First-principles data

At the PBE0-D3(BJ) level, the gas-phase reaction ZrCp(NMe2)3 → ZrCp(NMe2)2 + NMe2 shows a d(Zr-N) to the leaving ligand in the reactant of 2.066 Å, a Wiberg-Mayer bond order to the leaving group (total) of 0.90, a relaxed force constant (1/compliance constant) of the scissile bond of 258 N/m, a net charge on the dissociating ligand in the undissociated reactant from Bader analysis of -0.60 e and an electronic dissociation energy to frozen fragments of 369 kJ mol⁻¹.

At the PBE0-D3(BJ) level, the gas-phase reaction ZrCl4(NMe3) → ZrCl4 + NMe3 shows a d(Zr-N) to the leaving ligand in the reactant of 2.501 Å, a Wiberg-Mayer bond order to the leaving group (total) of 0.28, a relaxed force constant (1/compliance constant) of the scissile bond of 67 N/m, a net charge on the dissociating ligand in the undissociated reactant from Bader analysis of 0.07 e and an electronic dissociation energy to frozen fragments of 147 kJ mol⁻¹.

According to PBE0-D3(BJ), the gas-phase reaction ZrCl3(NMe2) → ZrCl3 + NMe2 has a d(Zr-N) to the leaving ligand in the reactant of 1.973 Å, a Wiberg-Mayer bond order to the leaving group (total) of 1.14, a relaxed force constant (1/compliance constant) of the scissile bond of 357 N/m, a net charge on the dissociating ligand in the undissociated reactant from Bader analysis of -0.44 e and an electronic dissociation energy to frozen fragments of 399 kJ mol⁻¹.

According to PBE0-D3(BJ), the gas-phase reaction ZrCl4(NHMe2) → ZrCl4 + HNMe2 has a d(Zr-N) to the leaving ligand in the reactant of 2.447 Å, a Wiberg-Mayer bond order to the leaving group (total) of 0.31, a relaxed force constant (1/compliance constant) of the scissile bond of 79 N/m, a net charge on the dissociating ligand in the undissociated reactant from Bader analysis of 0.08 e and an electronic dissociation energy to frozen fragments of 147 kJ mol⁻¹.

According to PBE0-D3(BJ), the gas-phase reaction Zr(OMe)4(py) → Zr(OMe)4 + pyridine (py: pyridine) has a d(Zr-N) to the leaving ligand in the reactant of 2.492 Å, a Wiberg-Mayer bond order to the leaving group (total) of 0.25, a relaxed force constant (1/compliance constant) of the scissile bond of 64 N/m, a net charge on the dissociating ligand in the undissociated reactant from Bader analysis of 0.05 e and an electronic dissociation energy to frozen fragments of 97 kJ mol⁻¹.

According to PBE0-D3(BJ), the gas-phase reaction ZrCl4(NH3) → ZrCl4 + NH3 has a d(Zr-N) to the leaving ligand in the reactant of 2.417 Å, a Wiberg-Mayer bond order to the leaving group (total) of 0.33, a relaxed force constant (1/compliance constant) of the scissile bond of 86 N/m, a net charge on the dissociating ligand in the undissociated reactant from Bader analysis of 0.08 e and an electronic dissociation energy to frozen fragments of 124 kJ mol⁻¹.

At the PBE0-D3(BJ) level, the gas-phase reaction Zr(NEt2)4 → Zr(NEt2)3 + NEt2 shows a d(Zr-N) to the leaving ligand in the reactant of 2.067 Å, a Wiberg-Mayer bond order to the leaving group (total) of 0.92, a relaxed force constant (1/compliance constant) of the scissile bond of 264 N/m, a net charge on the dissociating ligand in the undissociated reactant from Bader analysis of -0.61 e and an electronic dissociation energy to frozen fragments of 398 kJ mol⁻¹.

At the PBE0-D3(BJ) level, the gas-phase reaction ZrF(NMe2)3 → ZrF(NMe2)2 + NMe2 shows a d(Zr-N) to the leaving ligand in the reactant of 2.033 Å, a Wiberg-Mayer bond order to the leaving group (total) of 0.99, a relaxed force constant (1/compliance constant) of the scissile bond of 292 N/m, a net charge on the dissociating ligand in the undissociated reactant from Bader analysis of -0.57 e and an electronic dissociation energy to frozen fragments of 394 kJ mol⁻¹.

According to PBE0-D3(BJ), the gas-phase reaction ZrF4(py) → ZrF4 + pyridine (py: pyridine) has a d(Zr-N) to the leaving ligand in the reactant of 2.445 Å, a Wiberg-Mayer bond order to the leaving group (total) of 0.28, a relaxed force constant (1/compliance constant) of the scissile bond of 84 N/m, a net charge on the dissociating ligand in the undissociated reactant from Bader analysis of 0.09 e and an electronic dissociation energy to frozen fragments of 130 kJ mol⁻¹.

According to PBE0-D3(BJ), the gas-phase reaction Zr(NMe2)3(OSiH3) → Zr(NMe2)2(OSiH3) + NMe2 has a d(Zr-N) to the leaving ligand in the reactant of 2.036 Å, a Wiberg-Mayer bond order to the leaving group (total) of 0.98, a relaxed force constant (1/compliance constant) of the scissile bond of 290 N/m, a net charge on the dissociating ligand in the undissociated reactant from Bader analysis of -0.57 e and an electronic dissociation energy to frozen fragments of 394 kJ mol⁻¹.